Computed values

Ba6Si (P21/m) / r2SCAN meta-GGA / ΔE_f -0.19 eV atom⁻¹
FeAgAl2 (Pmmn) / r2SCAN meta-GGA / average volume per atom 14.0 Å3/atom